Calculated properties

crystal  symmetry  functional  result
Pd3Th  #194  DFT-r2SCAN  decomposition energy ΔEd (compound minus competing phases) 9 meV atom⁻¹; Fermi-level density of states 0.30 per eV per atom
Na2O6SiTe  #2  DFT-r2SCAN  decomposition energy ΔEd (compound minus competing phases) 50 meV atom⁻¹
Ti2Nb2CuZn  Pmma  DFT-r2SCAN  decomposition energy ΔEd (compound minus competing phases) 49 meV atom⁻¹; Fermi-level density of states 0.86 per eV per atom
RuSnTh  #62  DFT-r2SCAN  decomposition energy ΔEd (compound minus competing phases) 90 meV atom⁻¹; Fermi-level density of states 0.35 per eV per atom
calcium silicon nitride  #33  DFT-r2SCAN  decomposition energy ΔEd (compound minus competing phases) 7 meV atom⁻¹